DFT-PBE gives the ordered Si1.5Ge0.5C(100) surface (No. 5) (10.2 Å slab) a surface energy of 0.83 J/m2. DFT (LDA) predicts that the Zr2Al(101) surface (No. 140) (8.5 Å slab) (remark: doubtful: it includes the strain energy of another functional's geometry) has a surface energy of 1.89 J/m2. PET-OMAD-S (machine-learned potential) gives the Mg5ZnO6(100) surface (No. 12) (19.0 Å slab) a surface energy of 0.93 J/m2. r2SCAN+rVV10 gives the PdNiSi2(100) surface (No. 31) (10.1 Å slab) a surface energy of 1.90 J/m2. DFT-PBE predicts that the (11-20) surface of Y4CdAs4S (R3m) (9.0 Å film) has a surface energy of 0.61 J/m2. DFT-PBE gives the PtNiSi2(010) surface (No. 26) (17.6 Å slab) a surface energy of 1.97 J/m2. PET-OMat-S (machine-learned potential) predicts that the zinc-blende aluminum phosphide(110) surface (No. 216) (13.5 Å slab) has a surface energy of 0.89 J/m2. DFT-PBE gives the CrMnTe2(11-20) surface (No. 164) (8.4 Å slab) a surface energy of 0.49 J/m2. PW91 predicts that the ScCuSi(10-10) surface (No. 189) (5.5 Å slab) (remark: doubtful: it includes the strain energy of another functional's geometry) has a surface energy of 1.95 J/m2. PBE+D3 gives the (11-20) surface of Pb3C2Ge (P3m1) (6.0 Å film) (remark: doubtful: it includes the strain energy of another functional's geometry) a surface energy of -0.13 J/m2. DFT-PBEsol predicts that the ordered Hf0.5Ti0.5O2(001) surface (No. 4) (15.1 Å slab) has a surface energy of 2.56 J/m2. DFT-PBEsol predicts that the (010) surface of orthorhombic ZnSiN2 (Pna21) (9.4 Å film) has a surface energy of 2.18 J/m2. PET-MAD-S 1.6 (machine-learned potential) predicts that the (11-20) surface of Ga2AlP2Sb (P3m1) (8.1 Å film) has a surface energy of 0.67 J/m2. DFT-PBE gives the ordered CdSe0.5Te0.5(11-20) surface (No. 156) (6.8 Å slab) a surface energy of 0.20 J/m2. rigid-ion Morse (force field) gives the (0001) surface of Fe2O3 (R-3c) (8.9 Å film) a surface energy of 3.66 J/m2. As measured, Fe2O3 (haematite, R-3c) has a mean surface energy of 1.357 J/m² (surface free energy in vacuo). DFT-PBEsol gives the NbW2Mo3(100) surface (No. 12) (19.0 Å slab) a surface energy of 4.00 J/m2.